r2SCAN+rVV10 predicts that 14.9 HCl nm⁻² on initially bare 4H-SiC(11-20) (simulation cell with a 1.07 nm² cross-section parallel to the surface) (remark: a rebuilt layer, which a real surface needn't reach; from a provisional projection) has a baseline mean ICOHP per surviving Si–C back bond, prior to modification, surface Si that goes on to bond 1 added Cl of -8.01 eV and a mean ICOHP per intact Si–C back bond in the modified surface, surface Si carrying 1 added Cl of -7.23 eV.